DFT results

compound & space group & theory & average volume per atom [A^3/atom] \\
\hline
LiNbO3-type zinc metagermanate & R3c, #161 & DFT (PBEsol) & 9.6 \\